Calculated properties

Mg6AgSb (Amm2) / DFT (PBEsol) / formation enthalpy -0.10 eV atom⁻¹
ordered ZnS0.5Se0.5 (R3m) / PET-OMat-S+D3(BJ) (machine-learned potential) / formation enthalpy -0.75 eV atom⁻¹
AuAg2In3 (Amm2) / PET-OMat-S (machine-learned potential) / formation enthalpy -0.04 eV atom⁻¹
TiV2NbO8 (C2/m) / r2SCAN meta-GGA (remark: doubtful: it includes the strain energy of another functional's geometry) / formation enthalpy -2.91 eV atom⁻¹
TiNbCN (P4/mmm) / DFT (PBE) / formation enthalpy -1.07 eV atom⁻¹
InGa5NSb5 (Pmm2) / optB88-vdW (remark: doubtful: it includes the strain energy of another functional's geometry) / formation enthalpy 0.05 eV atom⁻¹
NbPt3S4Se4 (P2/m) / DFT (PBE) (remark: doubtful: it includes the strain energy of another functional's geometry) / formation enthalpy -0.43 eV atom⁻¹
cubic perovskite TaAgO3 / MACE-MPA-0 (machine-learned potential) / formation enthalpy 0.24 eV atom⁻¹
KLuF4 (R-3m) / r2SCAN meta-GGA (remark: doubtful: it includes the strain energy of another functional's geometry) / formation enthalpy -3.92 eV atom⁻¹
wurtzite Si0.5Ge0.5 (P6_3mc) / PBE+SOC / formation enthalpy 0.05 eV atom⁻¹
Bi2BAlO6 (P4/mmm) / LAK (remark: doubtful: it includes the strain energy of another functional's geometry) / formation enthalpy -1.64 eV atom⁻¹
Eu3CoSi2Ge (C2/m) / PBE+U / formation enthalpy -0.46 eV atom⁻¹